First-principles data

With DFT (PBEsol), we obtain for the band of the twist of SiH2 bonded to Cl and Si (one mode per cell) at the reacting site after the step SiH3Cl(g) → SiH2Cl* + H* (at the two atoms of one dimer (bare Si and bare Si)) on Si(001)-2×1 surface without adsorbates (2.4 nm² cell) (remark: not checked against measurements; the product may have lower forms; rough, from few k-points) an infrared intensity per cell, sum of the two in-plane polarizations of 12 km/mol.
With DFT (PBEsol), we obtain for the band of the antisymmetric C-H stretch of CH3 bonded to N (the higher in wavenumber of 2 such; 3 modes per cell) at the reacting site before the step O-H* + O-Hf(NEtMe)3* → (O)2Hf(NEtMe)2* + HNEtMe (earlier: Hf(NEtMe)4 binds at O-H and loses NEtMe as HNEtMe) on a-SiO₂ (4.1 OH/nm²) (1.5 nm² cell) (remark: not checked against measurements; one small patch, and a learned potential made the glass) an integrated IR absorption intensity per cell, polarised along the surface normal of 6.0 km/mol.